Simulation summary

Ir2SrP2 (space group P3_2, no. 145), iron substitutional on iridium (Fe_Ir) (site 1 of 2), 1/18 substitution by r2SCAN -> net spin moment of the cell 1 μB, largest spin moment on one atom 1.638 μB
FeYGe2 (space group R-3m, no. 166), neutral yttrium vacancy (V_Y), 32-atom host supercell by r²SCAN+rVV10 (remark: not the ground state; doubtful) -> net spin moment of the cell 17.88 μB
V3KO8 (space group P2_1/m, no. 11), barium substitutional on potassium (Ba_K), 1/4 substitution by vdW-DF-C09 -> net spin moment of the cell 0.997 μB, largest spin moment on one atom 0.472 μB
Na3LiI4 (space group Cmmm), Zn substituting for Na (site 2 of 2), 1 in 12 by LDA (remark: doubtful) -> net spin moment of the cell 0.330 μB, largest spin moment on one atom 0.164 μB
Al4Ga3As7 (space group Cm, no. 8), neutral arsenic vacancy (V_As) (site 6 of 7), 28-atom host supercell by SCAN+rVV10 (remark: doubtful) -> net spin moment of the cell 0.481 μB, largest spin moment on one atom 0.054 μB
Cu2ZrSTe2 (space group P-1), neutral Zr-on-Cu antisite (next to 1 Cu, 2 S, 2 Te and 2 Zr), 24-atom cell by r²SCAN+D3(BJ) -> net spin moment of the cell 1 μB, largest spin moment on one atom 0.170 μB
TlO4Br (space group Pnma, no. 62), cadmium substitutional on thallium (Cd_Tl), 1/4 substitution by r2SCAN (remark: doubtful) -> net spin moment of the cell 0.332 μB, largest spin moment on one atom 0.064 μB
CuAgF6 (space group P312, no. 149), neutral silver self-interstitial (Ag_i), 24-atom host supercell by PBEsol -> net spin moment of the cell 0.998 μB, largest spin moment on one atom 0.467 μB
CsBC4N4 (space group C2/c), Cd substituting for B, 1 in 4 by LDA -> net spin moment of the cell 1 μB, largest spin moment on one atom 0.152 μB
chalcopyrite CdGeP2 (space group I-42d, no. 122), silicon substitutional on phosphorus (Si_P), 1/16 substitution by BEEF-vdW -> net spin moment of the cell 0.940 μB, largest spin moment on one atom 0.165 μB
SiBiTe3, neutral silicon vacancy (V_Si) in a sheet, 30-atom host supercell by PBEsol (remark: doubtful: the moment doesn't fit the electron count, so bands are partly filled on this k-mesh) -> net spin moment of the cell 0.997 μB, largest spin moment on one atom 0.046 μB
SiSSe (space group C2/m, no. 12), arsenic substitutional on sulfur (As_S), 25% As-doped by r²SCAN+rVV10 -> net spin moment of the cell 1 μB, largest spin moment on one atom 0.356 μB
AlGa3As2Sb2 (space group Cmm2, no. 35), neutral aluminum on the arsenic site (Al_As), 32-atom host supercell by DD-RSH-CAM -> net spin moment of the cell 0.000 μB, largest spin moment on one atom 0.006 μB
Al2Ga5InN8 (space group C222, no. 21), neutral gallium vacancy (V_Ga) (site 2 of 3), 32-atom host supercell by TASK -> net spin moment of the cell 3 μB, largest spin moment on one atom 0.589 μB
PtVSe4, phosphorus substitutional on selenium (P_Se) (site 3 of 4) in a sheet, 3.12% P-doped by PBEsol (remark: doubtful: the moment doesn't fit the electron count, so bands are partly filled on this k-mesh) -> net spin moment of the cell 6.088 μB, largest spin moment on one atom 0.904 μB
Rb2NiF4 (space group I4/mmm), Al substituting for Ni, 1 in 4 by r²SCAN+rVV10 -> net spin moment of the cell 1.002 μB, largest spin moment on one atom 1.717 μB
Zn2CdMg2O5 (space group I-4m2, no. 119), lithium substitutional on cadmium (Li_Cd), 1/5 substitution by r2SCAN (remark: doubtful: the moment doesn't fit the electron count, so bands are partly filled on this k-mesh) -> net spin moment of the cell 0.557 μB, largest spin moment on one atom 0.068 μB
CuCNS (space group P63mc), O substituting for N, 1 in 8 by r2SCAN -> net spin moment of the cell 0.999 μB, largest spin moment on one atom 0.345 μB
Cd4S3Se (space group P-4m2), neutral Cd vacancy (next to 2 S and 2 Se), 32-atom cell by TASK (remark: doubtful: the moment doesn't fit the electron count, so bands are partly filled on this k-mesh) -> net spin moment of the cell 0.768 μB, largest spin moment on one atom 0.193 μB
zircon-type VLuO4, sodium substitutional on vanadium (Na_V), 1/6 substitution by r²SCAN+rVV10 -> net spin moment of the cell 4 μB, largest spin moment on one atom 0.777 μB
SnCdNa2Br6 (space group R3, no. 146), neutral bromine self-interstitial (Br_i), 30-atom host supercell by LDA (remark: doubtful: the moment doesn't fit the electron count, so bands are partly filled on this k-mesh) -> net spin moment of the cell 0.761 μB, largest spin moment on one atom 0.149 μB
In3AlO6 (space group R-3), Zn substituting for Al (site 1 of 2), 1 in 4 by optB88-vdW -> net spin moment of the cell 1 μB, largest spin moment on one atom 0.105 μB
PbZr3O8 (space group I-42m, no. 121), neutral zirconium vacancy (V_Zr) (8-fold site), 24-atom host supercell by r2SCAN -> net spin moment of the cell 4 μB, largest spin moment on one atom 0.775 μB
ScSbO4 (space group I4_1md, no. 109), neutral antimony vacancy (V_Sb), 24-atom host supercell by vdW-DF-cx -> net spin moment of the cell 5 μB, largest spin moment on one atom 0.858 μB
Cs2RuCl2Br4 (space group I4/mmm), neutral Cl vacancy, 36-atom cell by r²SCAN+rVV10 -> net spin moment of the cell 7 μB, largest spin moment on one atom 1.385 μB
TaSe2H (space group R3m), neutral H vacancy, 28-atom cell by HLE17 -> net spin moment of the cell 1.01 μB, largest spin moment on one atom 0.262 μB
NiO (space group R-3m, no. 166), vanadium substitutional on nickel, 1/26 substitution by r2SCAN -> net spin moment of the cell 1 μB, largest spin moment on one atom 2.281 μB
post-perovskite MgGeO3, vanadium substitutional on germanium, 1/6 substitution by r²SCAN+rVV10 -> net spin moment of the cell 1 μB, largest spin moment on one atom 0.857 μB
Sn3S4Se2 (space group P3m1, no. 156), antimony substitutional on selenium (Sb_Se) (site 1 of 2), 1/14 substitution by HLE16 -> net spin moment of the cell 1.007 μB, largest spin moment on one atom 0.287 μB
IrNi2 (space group I4/mmm), Pt substituting for Ir, 20% Pt by optB86b-vdW (remark: doubtful) -> net spin moment of the cell 0.003 μB, largest spin moment on one atom 0.000 μB
Fe3Sr4LiO12 (space group Im-3m, no. 229), neutral oxygen vacancy (V_O) (next to 2 Fe), 40-atom host supercell by LDA (remark: doubtful) -> net spin moment of the cell 20.36 μB
LiNbO3-type ZnGeO3 (space group R3c), Na substituting for Zn, 1 in 8 by HSE06 (remark: doubtful) -> net spin moment of the cell 1 μB